Calculated properties

[DFT (r2SCAN)] CaNi4In2 in I4/mcm: resistivity times mean free path along worst axis = 23.4 ×10⁻¹⁶ Ω m²
[hybrid DFT (HSE06)] Zr2Pt2AlBi in I-42d: calculated least direct gap = 1.29 eV, calculated band gap with spin-orbit coupling = 1.15 eV, calculated least direct gap with spin-orbit coupling = 1.15 eV
[DFT (r2SCAN)] Sc12Fe6Sb in Im-3: net magnetic moment = 0.38 μB/atom
[r²SCAN+U] PuCm6O12 in R-3: nearest neighbours (Pu–O) = 2.16 Å, nearest neighbours (Cm–O) = 2.28 Å
[DFT (r2SCAN)] AgHg2GaF8 in C2/m: electrons per atom (filled shells, Ga 4p) = 0.5, band centre from the valence band top (filled shells, Ga 4p) = -5.53 eV, electrons per atom (filled shells, F 2p) = 5.6, band centre from the valence band top (filled shells, F 2p) = -4.33 eV
[r²SCAN+rVV10] La6GeSi2Br3 in C2/m: plasma frequency = 3.32 eV, rms Fermi velocity = 5.29 ×10⁵ m/s, resistivity times mean free path = 24.6 ×10⁻¹⁶ Ω m², lowest plasma frequency = 2.81 eV, highest plasma frequency = 3.64 eV, resistivity times mean free path along best axis = 21.2 ×10⁻¹⁶ Ω m²
[r²SCAN+rVV10] AgCu2SbTe4 in I-42m: plasma frequency = 1.14 eV, rms Fermi velocity = 3.41 ×10⁵ m/s, resistivity times mean free path = 134 ×10⁻¹⁶ Ω m², lowest plasma frequency = 1.12 eV, highest plasma frequency = 1.15 eV, resistivity times mean free path along best axis = 134 ×10⁻¹⁶ Ω m²
[DFT (r2SCAN)] Y3Ni2Ge3 in Cmcm: unscreened plasma energy of free electrons = 2.68 eV, least unscreened plasma energy over polarisations = 2.14 eV, lowest plasmon = 15.59 eV, sunlight absorbed by an opaque piece = 51 %, daylight through a 10 nm film = 30 %, width of hyperbolic range = 0.00 eV